DFT results

Formula	System	Theory	Remark	Silicon net Bader charge per unit area [e/nm²]
the Al-terminated θ-CuAl2(110) / 8.2 Si atoms per nm² / Al2-terminated θ-CuAl2(110) junction	listed from the bottom up, close-packed rows parallel	r²SCAN	an idealized interface	-11.3
the bcc W(110) / 7 Si atoms per nm² / bcc W(110) junction	listed from the bottom up, close-packed rows parallel	r²SCAN	an idealized interface; a lower structure may exist	-2.7